DFT results

Zn4GaAl4 [I4/mmm] was studied in r2SCAN, where its PDOS(EF) of zinc 3d orbitals per eV per atom of Zn equals 0.014, its PDOS(EF) of gallium 4s orbitals per eV per atom of Ga equals 0.21, its PDOS(EF) of gallium 4p orbitals per eV per atom of Ga equals 0.20 and its PDOS(EF) of aluminum 3p orbitals per eV per atom of Al equals 0.29.
tetragonal Sr2MgCu4Si3 [No. 115] was studied in r2SCAN, where its PDOS(EF) of strontium 4d orbitals per eV per atom of Sr equals 0.46, its PDOS(EF) of copper 3d orbitals per eV per atom of Cu equals 0.11 and its PDOS(EF) of silicon 3p orbitals per eV per atom of Si equals 0.48.
Within r2SCAN, Pd5In [Cmmm] is found to have a PDOS(EF) of palladium 4d orbitals per eV per atom of Pd of 0.80, a PDOS(EF) of indium 5s orbitals per eV per atom of In of 0.095 and a PDOS(EF) of indium 5p orbitals per eV per atom of In of 0.17.
tetragonal PaPt6In [No. 123] was studied in r2SCAN, where its PDOS(EF) of protactinium 6d orbitals per eV per atom of Pa equals 0.018, its PDOS(EF) of protactinium 5f orbitals per eV per atom of Pa equals 0.10, its PDOS(EF) of platinum 5d orbitals per eV per atom of Pt equals 0.022, its PDOS(EF) of indium 5s orbitals per eV per atom of In equals 0.007 and its PDOS(EF) of indium 5p orbitals per eV per atom of In equals 0.098.
Within r2SCAN, La2Ru2GaSn [Cm] is found to have a PDOS(EF) of tin 5p orbitals per eV per atom of Sn of 0.64.
hexagonal BaCuSb [No. 194] was studied in r2SCAN+rVV10, where its PDOS(EF) of barium 5d orbitals per eV per atom of Ba equals 0.11, its PDOS(EF) of copper 3d orbitals per eV per atom of Cu equals 0.010, its PDOS(EF) of antimony 5s orbitals per eV per atom of Sb equals 0.00 and its PDOS(EF) of antimony 5p orbitals per eV per atom of Sb equals 0.036.
monoclinic Ca4Au5Zn2 [No. 10] was studied in r2SCAN, where its PDOS(EF) of calcium 3d orbitals per eV per atom of Ca equals 0.35, its PDOS(EF) of gold 5d orbitals per eV per atom of Au equals 0.038 and its PDOS(EF) of zinc 3d orbitals per eV per atom of Zn equals 0.005.
Within r2SCAN, Ti3CoIr2 [Cmmm] is found to have a PDOS(EF) of titanium 3d orbitals per eV per atom of Ti of 0.56, a PDOS(EF) of cobalt 3d orbitals per eV per atom of Co of 0.12 and a PDOS(EF) of iridium 5d orbitals per eV per atom of Ir of 0.24.
Within r2SCAN, orthorhombic Ca2Co2GeC [No. 71] is found to have a PDOS(EF) of calcium 3d orbitals per eV per atom of Ca of 0.070, a PDOS(EF) of cobalt 3d orbitals per eV per atom of Co of 0.27, a PDOS(EF) of germanium 4s orbitals per eV per atom of Ge of 0.013, a PDOS(EF) of germanium 4p orbitals per eV per atom of Ge of 0.23 and a PDOS(EF) of carbon 2p orbitals per eV per atom of C of 0.071.
tetragonal HfCo4P2 [No. 136] was studied in r2SCAN, where its PDOS(EF) of hafnium 5d orbitals per eV per atom of Hf equals 0.47, its PDOS(EF) of cobalt 3d orbitals per eV per atom of Co equals 0.67 and its PDOS(EF) of phosphorus 3p orbitals per eV per atom of P equals 0.16.
Within r2SCAN, monoclinic ZrSiP2 [No. 6] is found to have a PDOS(EF) of zirconium 4d orbitals per eV per atom of Zr of 0.022, a PDOS(EF) of silicon 3p orbitals per eV per atom of Si of 0.009 and a PDOS(EF) of phosphorus 3p orbitals per eV per atom of P of 0.007.
TiNi15Zn4 [P4/mmm] was studied in r2SCAN, where its PDOS(EF) of titanium 3d orbitals per eV per atom of Ti equals 0.35, its PDOS(EF) of nickel 3d orbitals per eV per atom of Ni equals 0.64 and its PDOS(EF) of zinc 3d orbitals per eV per atom of Zn equals 0.020.